At the WC level, HfZrTi2Ge4Si4 in C2, monoclinic shows a density of states within about 0.4 eV of the Fermi energy of 0.355 states/eV per atom.
At the r²SCAN+rVV10 level, a Sn-for-Ti substitution (site 1 of 4) in Ti2CN in Cmmm, orthorhombic (with 12.5% tin) shows a density of states within about 0.4 eV of the Fermi energy of 0.304 states/eV per atom.
According to PBE, the neutral Ge self-interstitial in Si4CGe3 in Amm2, orthorhombic (32-site supercell) has a density of states within about 0.4 eV of the Fermi energy of 0.123 states/eV per atom.
At the r²SCAN+rVV10 level, neutral vanadium on the Nb site in VTaNbC3 in P3m1, trigonal (24-site supercell) shows a density of states within about 0.4 eV of the Fermi energy of 0.410 states/eV per atom.
According to LDA, a Ga-for-Ir substitution in RuIr2NiSi8 in Cmmm, orthorhombic (on 1 of 4 sublattice sites) has a density of states within about 0.4 eV of the Fermi energy of 0.291 states/eV per atom.
According to PBEsol, a Li-for-Zn substitution (4-fold site) in NaZn4As3 in R-3m, rhombohedral (with 25% lithium) has a density of states within about 0.4 eV of the Fermi energy of 0.291 states/eV per atom.
At the r2SCAN level, a N-for-O substitution (next to 2 Ir and 1 Ti) in TiIrO4 in Cmmm, orthorhombic (on 1 of 16 sublattice sites) shows a density of states within about 0.4 eV of the Fermi energy of 0.339 states/eV per atom.
At the vdW-DF2 level, Co substituting for Ni in NiIrGe in P4/nmm (25% Co) (remark: doubtful: the average over energy may be far from the value at the Fermi level itself, and can even change the other way) shows a density of states within about 0.4 eV of the Fermi energy of 0.805 states/eV per atom.